DFT results

According to optB88-vdW, Mg₂CdO₃ (P-3m1) has a calculated minimum direct energy gap of 2.095 eV.
According to HSE06 hybrid DFT, Y3Sc2InN6 (P4/mmm) has a calculated minimum direct energy gap of 1.222 eV.